DFT results

compound, system, method, remark, nuclear quadrupole interaction constant C_Q(¹¹⁵In) [MHz]
amorphous InGaZnO4 of low density (4.75 g/cm³), "In atom (bonded to 4 O; 3.86 Å from the defect) at an O vacancy (charge 0; the missing O was bonded to 3 In; nearest metals In at 1.8 Å, In at 1.9 Å, In at 2.3 Å, Ga at 3.2 Å and Zn at 3.6 Å)", HSE06 on r²SCAN geometries, "such values missed their lab check, which had only other elements; a learned potential made the glass", -122